DFT results

Se₆TiZr₂, freestanding sheet by GFN1-xTB (tight binding) (remark: doubtful: the cell and its end members may not have kept one structure) -> enthalpy of mixing from the two-dimensional end members TiSe₂ and ZrSe₂ of the same structure type 3.003 meV/atom
ordered Zr₀.₂₅Ti₀.₇₅Se₂, freestanding sheet by GFN1-xTB (tight binding) (remark: doubtful: the cell and its end members may not have kept one structure) -> enthalpy of mixing from the two-dimensional end members TiSe₂ and ZrSe₂ of the same structure type -54.42 meV/atom
Se₆Ti₂Zr, freestanding sheet by RPBE (remark: doubtful: the cell and its end members may not have kept one structure) -> enthalpy of mixing from the two-dimensional end members TiSe₂ and ZrSe₂ of the same structure type 14.87 meV/atom